[ωB97M-V//r²SCAN+rVV10] non-crystalline Al2O3 with 7.2 surface OH groups per square nanometer, reaction [C6H5S]* + MoO2Cl2 → Cl* + [C6H5S]MoO2Cl at a full inhibitor layer of benzenethiol (bound by PhSH + OH* → C6H5S* + H2O; 2.7 per nm²), less one molecule per cell,, A = 1.11 nm² per cell (remark: not checked against measurements; from a constrained structure, not a true saddle; one patch of a glass that a learned potential made; the slab has a lower form; the true top may be higher): saddle-point energy relative to the isolated reactants = -0.49 eV, surface reaction barrier starting from the adsorbed state = 0.77 eV
[r²SCAN+rVV10] Zr2Al2O7 glass, reaction Al-O + NH3 → Al-NH2 + H-O of one molecule with one Al-O bond, minimum over the sampled bonds of this type (remark: barely checked against measurements; a learned potential made the glass; probably about 0.2 eV too low, to judge by coupled cluster on molecules; the search is unsure in glasses with a metal; the attacked bond doesn't fully break): E(TS) − E(free molecule) − E(empty glass) = 0.98 eV
[rev-vdW-DF2//r²SCAN+rVV10] amorphous Si3N4 film surface with NH2 and NH site densities of 4.3 and 4.3 nm⁻², respectively, reaction [C5H7O2]* + WF6 → F* + [C5H7O2]WF5 at a full inhibitor layer of acetylacetone (enol) (bound by Hacac + NH2* → C5H7O2* + NH3; 3.4 per nm²), A = 1.16 nm² per cell (remark: not checked against measurements; a higher saddle may lie on the way; an unconfirmed saddle; its edge-sharing tetrahedra may be unusually reactive; one patch of a glass that a learned potential made; the slab has a lower form): saddle-point energy relative to the isolated reactants = 2.83 eV
[r²SCAN+rVV10] bare W(110), reaction Hf(NMe2)4 → C8H23HfN4* + H* (by C-H scission; Hf(NMe2)4 = tetrakis(dimethylamido)hafnium) at a full inhibitor layer of benzaldehyde (bound by benzaldehyde → C7H5O* + ½ H2; 2.0 per nm²), less one molecule per cell,, 1.48 nm² cell (remark: not checked against measurements): saddle-point energy relative to the isolated reactants = -1.76 eV, surface reaction barrier starting from the adsorbed state = 0.74 eV, shift of the transition-state energy by the inhibitor, inhibited less uninhibited surface, each at its best site = 1.86 eV, reaction energy from the separated reactants to the adsorbed products = -3.30 eV
[r²SCAN+rVV10] amorphous TiO2 with 4.1 OH per nm², reaction [C5H5N]H* + Ru(EtCp)2 → [C5H5N]Ru(EtCp)* + EtCpH (Ru(EtCp)2 = bis(ethylcyclopentadienyl)ruthenium) at a full inhibitor layer of pyridine (bound by pyridine + H* → C5H6N*; 1.4 per nm²), 1.46 nm² cell (remark: not checked against measurements; one patch of a glass that a learned potential made; the reference layer relaxed to a lower form): saddle-point energy relative to the isolated reactants = 1.65 eV, surface reaction barrier starting from the adsorbed state = 2.63 eV, reaction energy from the separated reactants to the adsorbed products = -0.02 eV, reaction energy from the separated reactants to the separated products = 0.57 eV
[optB88-vdW//r²SCAN+rVV10] clean Ru(0001) surface, reaction Ti(NMe2)4 → C8H23N4Ti* + H* (by C-H scission; Ti(NMe2)4 = tetrakis(dimethylamido)titanium) at a full inhibitor layer of bis(dimethylamino)dimethylsilane (bound by SiMe2(NMe2)2 → SiC6H17N2* + ½ H2; 1.9 per nm²), less one molecule per cell,, A = 1.57 nm² per cell (remark: not checked against measurements): saddle-point energy relative to the isolated reactants = -0.63 eV, surface reaction barrier starting from the adsorbed state = 0.70 eV, shift of the transition-state energy by the inhibitor, inhibited less uninhibited surface, each at its best site = 1.90 eV, reaction energy from the separated reactants to the adsorbed products = -1.41 eV
[HSE06-D3(BJ)//r²SCAN+rVV10] non-crystalline SiO2 with 4.1 surface OH groups per square nanometer, reaction O-H* + AlCl3 → O-AlCl2* + HCl, A = 1.45 nm² per cell (remark: r2SCAN+rVV10 missed its lab check on barriers; one patch of a glass that a learned potential made; the slab has a lower form): saddle-point energy relative to the isolated reactants = -1.14 eV
[r²SCAN+rVV10] clean Cu(111) surface, reaction Ru(EtCp)(NC4H4) → Ru(EtCp)* + NC4H4* (Ru(EtCp)(NC4H4) = (ethylcyclopentadienyl)(pyrrolyl)ruthenium), A = 0.88 nm² per cell (remark: this method missed its lab check on barriers): saddle-point energy relative to the isolated reactants = -0.27 eV
[optB88-vdW//r²SCAN+rVV10] bare Mo(110), reaction [O]* + MoCp2H2 → H* + [O]MoH(C5H5)2 (MoCp2H2 = bis(cyclopentadienyl)dihydridomolybdenum) at a full inhibitor layer of acetic acid (bound by AcOH → C2H3O* + O* + ½ H2; 3.9 per nm²), less one molecule per cell,, 1.54 nm² cell (remark: not checked against measurements; a spectator ligand has slipped on or left its metal; from a constrained structure, not a true saddle): saddle-point energy relative to the isolated reactants = -0.92 eV, surface reaction barrier starting from the adsorbed state = 0.32 eV
[ωB97M-V//r²SCAN+rVV10] hydroxylated monoclinic ZrO2(-111), with 4.5 bridging OH per nm², reaction O-H* + MoO2Cl2 → O-MoO2Cl* + HCl at a full inhibitor layer of (dimethylamino)trimethylsilane (bound by SiMe3(NMe2) + H* → SiC3H9* + C2H7N; 3.0 per nm²), 1.33 nm² cell (remark: not checked against measurements; from a constrained structure, not a true saddle; the top may be a constrained point on the way into the layer): saddle-point energy relative to the isolated reactants = 0.83 eV, shift of the transition-state energy by the inhibitor, inhibited less uninhibited surface, each at its best site = 2.98 eV
[optB88-vdW//r²SCAN+rVV10] non-crystalline HfO2 with 6.7 surface OH groups per square nanometer, reaction O-H* + Hf(MeCp)2Me(OMe) → O-Hf(MeCp)2(OMe)* + CH4 (Hf(MeCp)2Me(OMe) = methoxo(methyl)bis(methylcyclopentadienyl)hafnium) at a full inhibitor layer of trimethoxy(propyl)silane (bound by Si(nPr)(OMe)3 + H* → SiC5H13O2* + CH4O; 2.5 per nm²), A = 1.19 nm² per cell (remark: not checked against measurements; from a constrained structure, not a true saddle; one patch of a glass that a learned potential made): saddle-point energy relative to the isolated reactants = 3.74 eV, surface reaction barrier starting from the adsorbed state = 4.84 eV, shift of the transition-state energy by the inhibitor, inhibited less uninhibited surface, each at its best site = 4.39 eV
[r²SCAN+rVV10] amorphous MoO3 with 4.1 OH per nm² (a model of molybdenum's native oxide), reaction Hf(NMe2)4 → Hf(NMe2)3* + NMe2* (Hf(NMe2)4 = tetrakis(dimethylamido)hafnium) at a full inhibitor layer of butanethiol (bound by BuSH + OH* → C4H9S* + H2O; 4.1 per nm²), less one molecule per cell,, 1.46 nm² cell (remark: not checked against measurements; from a constrained structure, not a true saddle; one patch of a glass that a learned potential made): saddle-point energy relative to the isolated reactants = -0.75 eV, surface reaction barrier starting from the adsorbed state = 0.23 eV, shift of the transition-state energy by the inhibitor, inhibited less uninhibited surface, each at its best site = 0.51 eV